Simulation summary

r2SCAN meta-GGA run on InGaZnO₄ in P2/m, V_In–Ga_Zn center, an ordered alloy (remark: the host may rearrange around Ga_Zn–v_In(+1); Ga_Zn–v_In can rearrange into a lower defect) finished: transition level above valence band (+1/-1) = -0.09 eV
r2SCAN with HSE06 band edges run on orthorhombic PrBO₃, Si_B (remark: 4f levels left out) finished: transition level above valence band (+1/0) = 3.69 eV, transition level below conduction band (+1/0) = 2.65 eV, transition level above valence band (0/-1) = 3.82 eV, transition level below conduction band (0/-1) = 2.52 eV